Compound; Symmetry; Case; Method; Result
La2Ir3AgGe4; P-4m2, No. 115; 193Ir Mössbauer parameters; r2SCAN; site-averaged isomer shift δIS (rel. to Ir metal) 0.34 mm/s
V4SiSe4S4; F-43m, No. 216; -; r2SCAN; "electron density-of-states effective mass 1.0 m₀; effective density of states at the conduction band edge at room temperature 2.6e+19 cm⁻³; ΔE to next CB (same spin) 0.35 eV; effective mass of holes 6.1 m₀; density of states effective mass of holes 9.3 m₀; effective density of states in the valence band at room temperature 7.1e+20 cm⁻³"
Pr5Co2B6; R-3m; -; r2SCAN; "CIELAB lightness 80; CIELAB a* (+ red, − green) 0.00; CIELAB b* -1; colour coordinate C* (CIELAB) 1"
Hf3Rh2CuZn3; P-62m, No. 189; -; r2SCAN; "absorption cross section per unit volume of a small sphere in water from 400 to 700 nm 15 μm²/μm³; absorption cross section per unit volume of a small sphere in water from 700 to 1350 nm 5.5 μm²/μm³"
AgRu2(P2O7)2; P-1, No. 2; -; r2SCAN; "stiffness coefficient c45 -19.0 GPa; stiffness coefficient c46 -17.5 GPa; stiffness coefficient c56 22.8 GPa"
Pd5PtAu6; Immm; -; r2SCAN; D(EF) 0.48 per eV per atom
beta-lithium beryllium silicate; -; -; r2SCAN; "stiffness coefficient c44 94.7 GPa; stiffness coefficient c55 90.6 GPa; stiffness coefficient c66 63.7 GPa; stiffness coefficient c15 -0.9 GPa; stiffness coefficient c25 -0.7 GPa; stiffness coefficient c35 1.2 GPa"
Sr3Pd2Ga9; Immm, No. 71; -; r2SCAN; "first-neighbor distance r(Pd–Ga) 2.58 Å; Ga–Ga nearest-neighbor distance 2.65 Å; first-neighbor distance r(Sr–Ga) 3.18 Å"